DFT results

Crystal; Case; Method; Result
gas-phase ligand-exchange reaction SiHF3 + SiH4 → SiH2F2 + SiH3F; -; ωB97X-D3(BJ); "length of the reacting Si–F bond in the first reactant 1.58 Å; MBO of the reacting Si–F bond in reactant 1 1.16; atomic charge of Si in the first reactant from Hirshfeld population analysis 0.61 e; reacting Si-H bond distance in reactant 2 1.48 Å; Si–H Mayer bond order in the second reactant (reacting bond) 0.96; Hirshfeld atomic charge q(Si) in the second reactant 0.29 e"
gas-phase transition state leading from WF6 + Si(NH2)(OSiH3)3 to W(NH2)F5 + SiF(OSiH3)3; "singlet path, step 1 of 2; second reactant: a molecular model of an amino group on oxide; surface modeled: silicon oxynitride"; ωB97X-D3(BJ); "r(Si–F) for the bond made in the reaction 1.87 Å; Si–F Mayer BO (bond made in the reaction) 0.51"
entrance-channel complex of the gas-phase ZrF4 + SiH(CH3)3 → ZrHF3 + SiF(CH3)3 exchange reaction; singlet; ωB97X-D3(BJ); "r(Si–F) for the bond made in the reaction 3.21 Å; Si–F Mayer BO (bond made in the reaction) 0.00"